First-principles data

| Formula | Symmetry | Method | Remark | Energy of mixing ΔE_mix (reference states: GeTiO4 and SnTiO4, both in space group P312) [meV atom⁻¹] |
|---|---|---|---|---|
| SnGeTi2O8 | P3 | LDA+U | doubtful: the cell and its end members may not have kept one structure | 0.376 |